Computed values

PBEsol+DMFT gives CaBi₂RuO₆ (R3, no. 146) a largest lasting moment of a d shell in the paramagnet of 1.707 μB and a largest instantaneous moment of a d shell of 2.046 μB.
PBEsol+DMFT gives the (110) MnCu₂Ga surface (Fm3̄m, no. 225) (thickness t = 6.2 Å) a largest lasting moment of a d shell in the paramagnet of 3.716 μB and a largest instantaneous moment of a d shell of 3.814 μB.
PBEsol+DMFT gives a neutral Co_Ni center in Co₂NiAl (P4/mmm, no. 123) (supercell of 32 atoms) a largest lasting moment of a d shell in the paramagnet of 0.705 μB and a largest instantaneous moment of a d shell of 1.538 μB.
PBEsol+DMFT gives a neutral V_Sr center in Sr₂MgRhO₆ (I4/m, no. 87) (supercell of 30 atoms) (remark: not the ground state) a largest lasting moment of a d shell in the paramagnet of 1.172 μB and a largest instantaneous moment of a d shell of 1.875 μB.
PBEsol+DMFT predicts that a (100)-oriented slab of Zr₂Co₂Sn (roughly 11 angstroms thick, using the ordered phase's crystallographic axes, outermost cobalt atoms replaced by manganese) has a largest lasting moment of a d shell in the paramagnet of 3.633 μB and a largest instantaneous moment of a d shell of 3.751 μB.
PBEsol+DMFT gives Sr₃ScRhO₆ (R3̄c, no. 167) a largest lasting moment of a d shell in the paramagnet of 0.032 μB and a largest instantaneous moment of a d shell of 1.054 μB.
PBEsol+DMFT gives CoPdZn₂ (P4/mmm, no. 123) a largest lasting moment of a d shell in the paramagnet of 0.314 μB, a largest instantaneous moment of a d shell of 1.340 μB and a mass enhancement of the quasiparticles of 1.622.
PBEsol+DMFT predicts that CrMnRuSb (F4̄3m, no. 216) has a largest lasting moment of a d shell in the paramagnet of 3.699 μB and a largest instantaneous moment of a d shell of 3.828 μB.
PBEsol+DMFT gives a Zn_Cu center (next to 6 Cu and 6 Ni) in CoNiCu₂ (P6̄m2, no. 187) (x_Zn = 25%) a largest lasting moment of a d shell in the paramagnet of 1.081 μB and a largest instantaneous moment of a d shell of 1.676 μB.
PBEsol+DMFT gives the (110) PdAuSn surface (I4mm, no. 107) (thickness t = 10.0 Å) a largest lasting moment of a d shell in the paramagnet of 0.013 μB, a largest instantaneous moment of a d shell of 0.641 μB and a mass enhancement of the quasiparticles of 1.005.
PBEsol+DMFT predicts that TiTaPt₂Al₄ (Pmm2, no. 25) has a largest lasting moment of a d shell in the paramagnet of 0.249 μB, a largest instantaneous moment of a d shell of 1.612 μB and a mass enhancement of the quasiparticles of 1.100.
PBEsol+DMFT gives a neutral O interstitial in Mn5PtNi6 (Pmmm) (24-atom cell) a largest lasting moment of a d shell in the paramagnet of 3.494 μB and a largest instantaneous moment of a d shell of 3.673 μB.
PBEsol+DMFT gives HfV (Pm3̄m, no. 221) a largest lasting moment of a d shell in the paramagnet of 2.373 μB and a largest instantaneous moment of a d shell of 2.800 μB.
PBEsol+DMFT gives NiSb₂ (Pa3̄, no. 205) a largest lasting moment of a d shell in the paramagnet of 0.021 μB, a largest instantaneous moment of a d shell of 0.990 μB and a mass enhancement of the quasiparticles of 1.082.
PBEsol+DMFT predicts that Hf2ZrTi3Sn3 (Amm2) has a largest lasting moment of a d shell in the paramagnet of 0.173 μB, a largest instantaneous moment of a d shell of 1.671 μB and a mass enhancement of the quasiparticles of 1.153.
PBEsol+DMFT predicts that a nanosheet of Ca₂MnBr₆ (C2/m, no. 12) (number of layers: 2) has a largest lasting moment of a d shell in the paramagnet of 4.879 μB and a largest instantaneous moment of a d shell of 4.891 μB.
PBEsol+DMFT gives the (110) surface of CoPd2Al3 (P4/mmm) (6.2 Å film) a largest lasting moment of a d shell in the paramagnet of 0.416 μB, a largest instantaneous moment of a d shell of 1.391 μB and a mass enhancement of the quasiparticles of 1.411.
PBEsol+DMFT predicts that a Ga_Ti center in L21 TiCu₂Al (x_Ga = 25%) has a largest lasting moment of a d shell in the paramagnet of 0.228 μB and a largest instantaneous moment of a d shell of 1.663 μB.
PBEsol+DMFT gives Sc₃TaNb₂C₆ (C2/m, no. 12) a largest lasting moment of a d shell in the paramagnet of 0.000 μB, a largest instantaneous moment of a d shell of 1.624 μB and a mass enhancement of the quasiparticles of 1.010.
PBEsol+DMFT predicts that a neutral V_Y center (site 3 of 4) in Y₄MnGe₈ (Pmm2, no. 25) (supercell of 26 atoms) has a largest lasting moment of a d shell in the paramagnet of 1.834 μB and a largest instantaneous moment of a d shell of 2.526 μB.
PBEsol+DMFT predicts that Mn2Ga2Se5 (P-3m1) (remark: not the ground state) has a largest lasting moment of a d shell in the paramagnet of 4.476 μB and a largest instantaneous moment of a d shell of 4.521 μB.
PBEsol+DMFT gives CrVMoO₇ (P1̄, no. 2) a largest lasting moment of a d shell in the paramagnet of 2.870 μB and a largest instantaneous moment of a d shell of 3.035 μB.
PBEsol+DMFT gives L21 FeCo₂Ge a largest lasting moment of a d shell in the paramagnet of 2.572 μB and a largest instantaneous moment of a d shell of 2.761 μB.
PBEsol+DMFT gives 1T-VSe₂ a largest lasting moment of a d shell in the paramagnet of 0.659 μB and a largest instantaneous moment of a d shell of 1.949 μB.